NaCa2MgCo3Si3 (P4/nmm) / r2SCAN+rVV10 / volume 18.7 Å³ per atom
Zn3Sb2O3F6 (I-43m) / HSE06 / theoretical band gap 4.45 eV
potassium tungsten oxide (KWO3) (P63/mmc), (10-10)-oriented surface, alternative slab cut / r²SCAN / surface energy 0.76 J/m²
Bi2GeO5 (Cmc21) / a calculation of effective masses (r2SCAN on HSE06's structure, without spin-orbit coupling) / holes' distance to the next band at their edge 0.50 eV